Simulation summary

According to HSE06 on r2SCAN geometries, interstitial Fe at the 30° Shockley partial in Ge (Fd-3m) (Burgers vector 1/6⟨112⟩, line along ⟨110⟩, glide plane (111), core structure: glide set, with its core atoms paired along the line, one defect per 16.1 Å of line) (remark: not checked against measurements; an electronic state is unsure) has a most stable charge state (at the core, Fermi level at mid-gap) of -1 e, a most stable charge state (in the bulk, Fermi level at mid-gap) of 1 e and a transition level above the bulk valence band (+1/-1, at the core) of 0.28 eV.

According to DFT-r2SCAN, an Ga atom inserted into amorphous La2Si2O7 (Fermi level at mid-gap) (remark: not checked against measurements; a learned potential made the glass) has a most stable charge state of 3 e.

At the HSE06 on r2SCAN geometries level, Te_Sb at the Ga core of the 90° Shockley partial dislocation in GaSb (F-43m, cubic) (Burgers vector 1/6⟨112⟩, line along ⟨110⟩, glide plane (111), core structure: glide set, with the double-period reconstruction, one defect per 17.3 Å of line) (remark: not checked against measurements; an electronic state is unsure) shows a most stable charge state (at the core, Fermi level at mid-gap) of 1 e and a most stable charge state (in the bulk, Fermi level at mid-gap) of 1 e.

At the DFT-r2SCAN level, an Fe atom inserted into amorphous InGaZnO4 (Fermi level at mid-gap) (remark: not checked against measurements; a learned potential made the glass) shows a most stable charge state of 3 e.

At the DD-PBE0 on r2SCAN geometries level, an Co atom inserted into amorphous Sc2O3 (Fermi level at mid-gap) (remark: not checked against measurements; a learned potential made the glass) shows a most stable charge state of 2 e.

At the HSE06 on r2SCAN geometries level, Nb_Si at a Lomer edge dislocation in Si (Fd-3m, cubic) (Burgers vector 1/2⟨110⟩, line along ⟨110⟩, glide plane (001), core structure: 5/7 ring, one defect per 15.4 Å of line) (remark: not checked against measurements; the crystal between the cell's cores is strongly sheared) shows a most stable charge state (at the core, Fermi level at mid-gap) of 0.00 e, a most stable charge state (in the bulk, Fermi level at mid-gap) of 0.00 e, a transition level above the bulk valence band (+1/0, at the core) of 0.30 eV, a transition level above the bulk valence band (+1/0, in the bulk) of 0.40 eV and a transition level above the bulk valence band (0/-1, in the bulk) of 0.66 eV.

According to r2SCAN+rVV10 on r2SCAN geometries, an Co atom inserted into amorphous Al3O3N (Fermi level at mid-gap) (remark: not checked against measurements; a learned potential made the glass) has a most stable charge state of 1 e.

At the HSE06 on r2SCAN geometries level, Cu_Si substitutional defect at a 90° Shockley partial with Si core in SiC (F-43m, cubic) (Burgers vector 1/6⟨112⟩, line along ⟨110⟩, glide plane (111), core structure: glide set, with the double-period reconstruction, one defect per 12.3 Å of line) (remark: not checked against measurements) shows a most stable charge state (at the core, Fermi level at mid-gap) of 0.00 e, a most stable charge state (in the bulk, Fermi level at mid-gap) of 0.00 e, a transition level above the bulk valence band (+1/0, at the core) of 0.94 eV, a transition level above the bulk valence band (0/-1, at the core) of 1.67 eV, a transition level above the bulk valence band (+1/0, in the bulk) of 0.16 eV and a transition level above the bulk valence band (0/-1, in the bulk) of 1.39 eV.

According to PBEsol on r2SCAN geometries, an Ni atom inserted into amorphous GeO2 (Fermi level at mid-gap) (remark: not checked against measurements; a learned potential made the glass) has a most stable charge state of 1 e.

At the HSE06 on r2SCAN geometries level, Te_P at the In core of the 90° Shockley partial dislocation in InP (F-43m, cubic) (Burgers vector 1/6⟨112⟩, line along ⟨110⟩, glide plane (111), core structure: glide set, with the double-period reconstruction, one defect per 16.7 Å of line) (remark: not checked against measurements) shows a most stable charge state (at the core, Fermi level 64% of the way up the gap) of 1 e and a most stable charge state (in the bulk, Fermi level 64% of the way up the gap) of 1 e.

At the r2SCAN+rVV10 on r2SCAN geometries level, an extra Na atom in amorphous GeSe (Fermi level at mid-gap) (remark: not checked against measurements; a learned potential made the glass) shows a most stable charge state of 1 e.

At the r2SCAN+rVV10 on r2SCAN geometries level, an Co atom inserted into amorphous Ga2O3 (Fermi level at mid-gap) (remark: not checked against measurements; a learned potential made the glass) shows a most stable charge state of 2 e.

According to r2SCAN+rVV10 on r2SCAN geometries, an extra Ge atom in amorphous In2O3 (Fermi level at mid-gap) (remark: not checked against measurements; a learned potential made the glass; the cell was lower at charge +3, which isn't counted) has a most stable charge state of 4 e.

At the HSE06 on r2SCAN geometries level, interstitial F at the Ga core of the 60° perfect dislocation in GaAs (F-43m, cubic) (Burgers vector 1/2⟨110⟩, line along ⟨110⟩, glide plane (111), core structure: glide set, with a 5/7 ring and a single period, one defect per 16.0 Å of line) (remark: not checked against measurements) shows a most stable charge state (at the core, Fermi level at mid-gap) of -1 e, a most stable charge state (in the bulk, Fermi level at mid-gap) of -1 e and a transition level above the bulk valence band (+1/-1, in the bulk) of 0.23 eV.

At the r2SCAN+rVV10 on r2SCAN geometries level, an Ru atom inserted into amorphous CaMgSi2O6 (Fermi level at mid-gap) (remark: not checked against measurements; a learned potential made the glass) shows a most stable charge state of 2 e.

According to DFT-r2SCAN, an Y atom inserted into amorphous Ta3N5 (Fermi level at mid-gap) (remark: not checked against measurements; a learned potential made the glass) has a most stable charge state of 3 e.